Simulation summary

r2SCAN with independent particles and HSE06's gap, at 589 nm predicts that orthorhombic In2Mo3O12 has a refractive-index anisotropy Δn at 589 nm (when below the direct energy gap) of 0.009 and a refractive index at 589 nm (for photon energies below the direct gap) of 1.85.
r2SCAN with independent particles and HSE06's gap, at 589 nm predicts that Y3VO6 (space group R-3) has a refractive-index anisotropy Δn at 589 nm (when below the direct energy gap) of 0.026 and a refractive index at 589 nm (for photon energies below the direct gap) of 1.93.
r2SCAN+rVV10 with independent particles and G0W0's gap, at 589 nm gives Mg3ZnTe4 (space group P-43m, #215) a refractive-index anisotropy Δn at 589 nm (when below the direct energy gap) of 0.000 and a refractive index at 589 nm (for photon energies below the direct gap) of 2.38.
r2SCAN+rVV10 with independent particles and HSE06's gap, at 589 nm gives 3R β-CuSCN (space group R3m, #160) a refractive-index anisotropy Δn at 589 nm (when below the direct energy gap) of 0.714 and a refractive index at 589 nm (for photon energies below the direct gap) of 2.25.
r2SCAN with independent particles and HSE06's gap, at 589 nm gives scheelite-type SrMoO4 a refractive-index anisotropy Δn at 589 nm (when below the direct energy gap) of 0.047 and a refractive index at 589 nm (for photon energies below the direct gap) of 2.02.
r2SCAN with independent particles and HSE06's gap, at 589 nm predicts that LiMgAlMo3O12 (space group R-3, #148) has a refractive-index anisotropy Δn at 589 nm (when below the direct energy gap) of 0.008 and a refractive index at 589 nm (for photon energies below the direct gap) of 1.89.
r2SCAN with independent particles and HSE06's gap, at 589 nm predicts that La3GaSe6 (space group Cmc21, #36) has a refractive-index anisotropy Δn at 589 nm (when below the direct energy gap) of 0.078 and a refractive index at 589 nm (for photon energies below the direct gap) of 2.77.
r2SCAN+rVV10 with independent particles and HSE06's gap, at 589 nm predicts that Rb2NaNbS4 (space group Fddd, #70) has a refractive-index anisotropy Δn at 589 nm (when below the direct energy gap) of 0.034 and a refractive index at 589 nm (for photon energies below the direct gap) of 2.10.
r2SCAN with independent particles and HSE06's gap, at 589 nm gives BaAl(BO3)F2 (space group P-62c, #190) a refractive-index anisotropy Δn at 589 nm (when below the direct energy gap) of 0.032 and a refractive index at 589 nm (for photon energies below the direct gap) of 1.63.
r2SCAN+U with independent particles and r2SCAN+U's gap, at 589 nm predicts that Gd2Mo3O12 (space group C2/c, #15) has a refractive-index anisotropy Δn at 589 nm (when below the direct energy gap) of 0.119 and a refractive index at 589 nm (for photon energies below the direct gap) of 2.32.
r2SCAN with independent particles and HSE06's gap, at 589 nm gives CsMnH3 (space group P63/mmc, #194) a refractive-index anisotropy Δn at 589 nm (when below the direct energy gap) of 0.278 and a refractive index at 589 nm (for photon energies below the direct gap) of 2.02.
r2SCAN with independent particles and HSE06's gap, at 589 nm predicts that α-Ga2O3 has a refractive-index anisotropy Δn at 589 nm (when below the direct energy gap) of 0.028 and a refractive index at 589 nm (for photon energies below the direct gap) of 1.94.
r2SCAN with independent particles and HSE06's gap, at 589 nm predicts that rutile SnO2 (space group P42/mnm) has a refractive-index anisotropy Δn at 589 nm (when below the direct energy gap) of 0.073 and a refractive index at 589 nm (for photon energies below the direct gap) of 1.97.
r2SCAN with independent particles and HSE06's gap, at 589 nm gives Zn2SiO4 (space group R-3, #148) a refractive-index anisotropy Δn at 589 nm (when below the direct energy gap) of 0.020 and a refractive index at 589 nm (for photon energies below the direct gap) of 1.69.
r2SCAN+U with independent particles and r2SCAN+U's gap, at 589 nm predicts that double perovskite Sr2CuTeO6 has a refractive-index anisotropy Δn at 589 nm (when below the direct energy gap) of 0.183 and a refractive index at 589 nm (for photon energies below the direct gap) of 2.27.
r2SCAN+rVV10 with independent particles and HSE06's gap, at 589 nm predicts that CdAl4As4Se (space group R3m) has a refractive-index anisotropy Δn at 589 nm (when below the direct energy gap) of 0.066 and a refractive index at 589 nm (for photon energies below the direct gap) of 3.05.